crystal, space group, theory, mean atomic volume [A^3/atom]
hexagonal K2 Nb2 O12 Si3, "P-6, No. 174", r²SCAN, 16.0
cubic LuRu3C (lutetium ruthenium carbide), "Pm-3m, No. 221", r²SCAN, 13.8